monoclinic lead phosphide (PbP7) (space group P2_1/c, no. 14), (011)-oriented surface, P termination above Pb by DFT (r2SCAN) => P surface-atom displacement along the outward normal, referenced to the slab center -1.23 angstrom
YAP (yttrium orthoaluminate), (100)-oriented surface, 2 O termination above Y by DFT (r2SCAN) => O surface-atom displacement along the outward normal, referenced to the slab center -0.19 angstrom
orthorhombic calcium silver antimonide (CaAgSb) (space group Pnma, no. 62), (100)-oriented surface, Ca termination above Ag by DFT (r2SCAN) (remark: The ionisation energy lies outside the usual range, so it may be wrong) => Ca surface-atom displacement along the outward normal, referenced to the slab center -0.32 angstrom
tetragonal Ti2Ni2Ir2ZnAl (112) surface (space group P-4m2, no. 115), Ti2Ni2Ir2ZnAl termination above Ti2Ni2Ir2ZnAl by DFT (r2SCAN) => Ni surface-atom displacement along the outward normal, referenced to the slab center -0.14 angstrom, Ti surface-atom displacement along the outward normal, referenced to the slab center -0.06 angstrom, Zn surface-atom displacement along the outward normal, referenced to the slab center 0.15 angstrom, Al surface-atom displacement along the outward normal, referenced to the slab center 0.09 angstrom
monoclinic potassium aluminum bromide (KAl2Br7) (space group P2_1/c, no. 14), (010)-oriented surface, 2 Br termination above KBr2 by r2SCAN+rVV10 => Br surface-atom displacement along the outward normal, referenced to the slab center 0.06 angstrom
CaNi(CO3)2 (space group R-3), (0001) surface, ending in half a plane of Ni over CO3 by r2SCAN+U => Ni surface-atom displacement along the outward normal, referenced to the slab center -0.29 angstrom
orthorhombic intermetallic Zr3TiBi2 (101) surface (space group Immm, no. 71), a half-occupied layer of Ti termination above Zr by DFT (r2SCAN) => Ti surface-atom displacement along the outward normal, referenced to the slab center -0.15 angstrom
PbFCl-type NdSeF (001) surface, Se termination above Nd by DFT (r2SCAN) => Se surface-atom displacement along the outward normal, referenced to the slab center 0.09 angstrom